DFT results

Calculations on a single dysprosium impurity atom in Hf6 N5 (C2/m) with r2SCAN yield a heat of solution of Dy on Hf's site of -0.40 eV, a heat of solution of Dy on Hf's site at saturation of 0.33 eV and a change of volume by one atom of Dy on Hf's site of 4.9 Å³.
Calculations on barium thiosilicate (Pnma) with r2SCAN yield a volume of 26.5 Å³ per atom.
With r2SCAN+rVV10, we obtain for Au1 Bi1 (Pmma) a formation energy of 0.05 eV per atom.
Calculations on thallium gallium telluride (I4/mcm) (elements: metals) with r2SCAN yield an energy of the cheapest swap of two unlike atoms of 1.66 eV.
Calculations on the (131) face of In1 Sn1 Zr1 (Cmcm) with r2SCAN yield a surface energy of 1.04 J/m².
With r2SCAN, we obtain for Au2 Sn3 (P6₃/mmc) a shear modulus of 16 GPa and a Young's modulus of 46 GPa.
Calculations on Mg3 Pd3 Zn2 (R3m) (slab: large) with RPBE (remark: −0.56 eV and −0.22 eV on other faces) yield an adsorption energy of O by RPBE of -0.61 eV.
Calculations on Mg2 Mn1 Nb2 O8 (C2/c) with r2SCAN yield a magnetic moment of 0.00 μB per atom.
With r2SCAN, we obtain for O2 Sn3 Sr9 (P3̄m1) a calculated least direct gap of 0.22 eV.
With r2SCAN+D4, we obtain for Nb3 Se8 W1 (Cm) a volume of 22.1 Å³ per atom.
Calculations on ErZnAsSe (P4/nmm) with r2SCAN (remark: 4f moments left out) yield a magnetic moment of 0.00 μB per atom.
Calculations on the (111) face of Ge3 Ho1 Ni1 (Cmmm) (nonmagnetic calculation) with r2SCAN yield a surface energy of 1.20 J/m².
Calculations on C1 N1 Th2 (R3̄m) with r2SCAN+rVV10 yield a mean surface energy of the equilibrium shape of 1.26 J/m², a flatness of the equilibrium shape of 1.04, an elongation of the equilibrium shape of 1 and a formation energy of a 5 nm particle of -0.938 eV per atom.
With r2SCAN+rVV10, we obtain for LiCuIn2Se4 (I-4) a shear modulus of 18 GPa and a Young's modulus of 49 GPa.
Calculations on Ga1 In5 Mg4 (P1̄) with r2SCAN yield a density of 5.46 g/cm³, an energy above competing phases of 40 meV/atom, a cohesive energy of 2.26 eV/atom and a states at Fermi level of 0.37 per eV per atom.
With HSE06, we obtain for Hg3 Te4 Zn1 (I4̄2m) a calculated least direct gap of 0.47 eV and a calculated band gap with spin-orbit coupling of 0.17 eV.
With r2SCAN, we obtain for K2 O1 S3 U1 (Pnma) a formation energy of -1.87 eV per atom.
With RPBE, we obtain for the (010) face of C4 Hf8 N3 (C2/m) (remark: on the Hf2CN side of (010), with the saddle 0.33 eV below the gas) a barrier to splitting gaseous H2O in RPBE of 0.00 eV.
With r2SCAN, we obtain for the (101̄4) face of C2 Ta1 Zr1 (R3̄m) (remark: on (10−14), N next to Zr, H to C) an energy of NH3's fragments side by side in r2SCAN of -0.31 eV.
With r2SCAN, we obtain for In3 Pd5 (Pbam) a bulk modulus of 143 GPa.
Calculations on O4 Ti2 V1 (Fdd2) with r2SCAN+U+rVV10 yield a density of 4.75 g/cm³ and an energy above competing phases of 43 meV/atom.
With r2SCAN+rVV10, we obtain for iron thiogallate (P3̄m1) an exfoliation energy of 16.6 meV/Å².
Calculations on a neutral Va_Se center in Hg1 Rb2 Se2 (Pbam) (Se-rich) with r2SCAN+rVV10 yield a formation energy of 1.90 eV.
Calculations on Fe1 Mg3 O4 (Pm3̄m) with r2SCAN+U yield a largest atomic moment of 3.41 μB, a magnetisation of 0.00 T and a lead of parallel spins over the best other order of -87 meV per magnetic atom.
With derived from a search for surface states (r2SCAN), we obtain for Ga1 O9 V3 (C2/c) (remark: a learned potential puts a cut that couldn't be used 0.09 J/m² lower) a share of the crystal's semilocal gap that the face keeps of 88 %.
With HSE06, we obtain for Zr5TiN6 (C2/m) a calculated band gap of 0.00 eV.
Calculations on Ga2 Nd1 Ni1 (Cmmm) with BEEF-vdW yield a density of 7.28 g/cm³, an energy above competing phases of -20 meV/atom and a states at Fermi level of 0.63 per eV per atom.
Calculations on interstitial S in moganite (SiO2) (C2/c) with r2SCAN, against HSE06's band edges yield a defect's donor level, below the conduction-band bottom of 5.35 eV, a defect's acceptor level, above the valence-band top of 5.11 eV and a defect's deepest level, from the nearer band edge of 2.67 eV.
Calculations on Mn1 O48 W7 Y16 (P1) with r2SCAN yield a volume of 12.9 Å³ per atom.
With r2SCAN, we obtain for Cu2 Hg1 Sn1 Te4 (I4̄2m) a formation energy of -0.18 eV per atom.
With r2SCAN+rVV10 with the RPA's correction, we obtain for a neutral Va_Bi center in bismuth copper oxyselenide (P4/nmm) an energy of a vacancy of Bi with the RPA's correction of 1.91 eV.
With r2SCAN, we obtain for Cs₇RbMg₄(SeO₄)₈·24H₂O (P1) a density of 2.93 g/cm³, an energy above competing phases of 0 meV/atom and a cohesive energy of 3.73 eV/atom.